According to r2SCAN molecular dynamics, the recoil ejection of HfF5 from the surface of initially bare monoclinic HfO2(-111), then modified (O replaced by 2 F: 10.7 per nm²) (kick along the outward normal to the group HfF5 as a whole with ligands that it shared with its neighbours, which has 2 Hf-F and 3 F-Hf bonds to the surface and whose Hf lies 1.89 Å below the highest atom, 1.31 nm² cell at 0 K, one trajectory after a recoil of 8.789 eV, the departing fragment being the kicked atoms with any ligands that hung on them, less any that have broken away) (remark: may be off, as the trajectory didn't conserve energy well) has a sum of the atomic-sphere magnetic moments of the departing fragment at 318 fs of 0.00 μB, a sum of the atomic-sphere magnetic moments of the departing fragment at 383.99 fs of 0.00 μB and a sum of the atomic-sphere magnetic moments of the departing fragment at 416.76 fs of 0.00 μB.
At the r2SCAN molecular dynamics level, the recoil ejection of Al from the surface of fluorinated α-phase Al2O3(0001), 15.3 bridging fluorine atoms per square nanometre (kick along the outward normal to the Al atom, which has 6 Al-O bonds to the surface and lies 2.89 Å below the highest atom, 1.37 nm² cell at 0 K, one trajectory after a recoil of 16.96 eV, the departing fragment being the kicked atoms with any ligands that hung on them, less any that have broken away) shows a sum of the atomic-sphere magnetic moments of the departing fragment at 4.99 fs of 0.00 μB, a sum of the atomic-sphere magnetic moments of the departing fragment at 10.42 fs of 0.00 μB, a sum of the atomic-sphere magnetic moments of the departing fragment at 15.25 fs of 0.00 μB, a sum of the atomic-sphere magnetic moments of the departing fragment at 21.46 fs of 0.00 μB, a sum of the atomic-sphere magnetic moments of the departing fragment at 28.59 fs of 0.00 μB and a sum of the atomic-sphere magnetic moments of the departing fragment at 36.37 fs of 0.00 μB.